First-principles data

Within r²SCAN+rVV10, rhombohedral KTiO(OH)3 (R-3) is found to have a hole self-trapping energy of 1.12 eV, a position of the hole polaron level relative to the valence band edge of 2.81 eV and an O-centered hole polaron level depth of 2.81 eV. Within DFT (r2SCAN), the (311) surface of Sc3C2 (C2/m) is found to have a valence band maximum below the vacuum level of 3.53 eV.